First-principles data

## Cu2CoF6 in C2/m
r2SCAN+U results
effective mass of holes at an angle of 6° to [10−1]: 9.1 m_e
hole effective mass along b: 24 m_e

## Rb6TeO6 in R-3
r2SCAN meta-GGA results
hole eff. mass (ab plane): 8.3 m_e
m*h,∥c: 15 m_e

## LiScW2O8 in C2/c
r2SCAN meta-GGA results
hole mass 2° off the ab-plane normal: 2.6 m_e
hole effective mass along b: 5.8 m_e
mh* (2° from a): 7.9 m_e

## Rb2Ce2CdSe6 in C2/m
r2SCAN+rVV10 results
hole effective mass along b: 1.9 m_e
mh* (5° from a): 3.3 m_e
hole mass 5° off the ab-plane normal: 23 m_e

## La2OBr3 in C2/m
r2SCAN+rVV10 results
hole effective mass along b: 5.0 m_e

## RbMgVI6 in C2
r2SCAN+U+rVV10 results
hole mass 4° off the bc-plane normal: 1.1 m_e
hole effective mass along b: 5.2 m_e
hole eff. mass (4° from c): 9.3 m_e

## Li2CrF6 in P21/c
r2SCAN+U results
hole effective mass along b: 10 m_e
hole mass 6° off the bc-plane normal: 14 m_e
hole eff. mass (6° from c): 40 m_e

## CsRbHfSe3 in C2/c
r2SCAN+rVV10 results
hole eff. mass (18° from c): 0.64 m_e
hole mass 18° off the bc-plane normal: 1.6 m_e
hole effective mass along b: 28 m_e

## BaGa2SiSe6 in P1
r2SCAN+rVV10 results
hole effective mass at 21° from the normal to the ac plane: 0.66 m_e
effective mass of holes at an angle of 24° to [1−11]: 2.1 m_e
effective mass of holes at an angle of 18° to [10−1]: 2.5 m_e

## BaIn2P2 in P2/m
r2SCAN+rVV10 results
mh* (19° from a): 0.21 m_e
hole effective mass along b: 0.72 m_e
hole mass 19° off the ab-plane normal: 2.2 m_e

## KAtF2 in R-3m
r2SCAN meta-GGA results
hole eff. mass (ab plane): 1.2 m_e
m*h,∥c: 30 m_e

## RbVOF4 in P21/c
r2SCAN meta-GGA results
m*h,∥c: 3.7 m_e
hole effective mass along b: 10 m_e

## AgMgF3 in Pnma
r2SCAN meta-GGA results
m*h,∥c: 6.5 m_e
hole effective mass along b: 13 m_e
a-axis hole effective mass: 17 m_e

## K3TcO2(CN)4 in P-1
r2SCAN meta-GGA results
effective mass of holes at an angle of 8° to [110]: 16 m_e
effective mass of holes at an angle of 18° to [101]: 24 m_e

## C6H14N8O4 in P21/c
r2SCAN+rVV10 results
m*h,∥c: 3.2 m_e
hole effective mass along b: 3.4 m_e

## Cr2Ti5O13 in P-1
r2SCAN+U results
hole effective mass along b: 10 m_e

## Rb4ZnSb2 in R-3m
r2SCAN+rVV10 results
hole eff. mass (ab plane): 2.3 m_e
m*h,∥c: 9.7 m_e

## C11H17NO6 in P21
r2SCAN+rVV10 results
hole eff. mass (2° from c): 23 m_e
hole mass 2° off the bc-plane normal: 40 m_e

## Ag2SnTe2 in Pm
r2SCAN+rVV10 results
a-axis hole effective mass: 0.25 m_e
hole effective mass along b: 0.32 m_e
out-of-plane hole effective mass (⊥ ab): 0.58 m_e

## RaFe2S3 in Amm2
r2SCAN meta-GGA results
m*h,∥c: 8.9 m_e
hole effective mass along b: 13 m_e
a-axis hole effective mass: 16 m_e

## FrCuF3 in P4/mbm
r2SCAN meta-GGA results
hole eff. mass (ab plane): 3.8 m_e

## Nd2TeS2 in P-3m1
r2SCAN+rVV10 results
hole eff. mass (ab plane): 0.66 m_e
m*h,∥c: 0.45 m_e

## KSb in P21/c
r2SCAN+rVV10 results
hole effective mass along b: 0.98 m_e
effective mass of holes at an angle of 16° to [10−1]: 3.1 m_e
effective mass of holes at an angle of 21° to [101]: 8.2 m_e

## CuHg2AlS4 in I-4
r2SCAN meta-GGA results
hole eff. mass (ab plane): 1.1 m_e
m*h,∥c: 1.2 m_e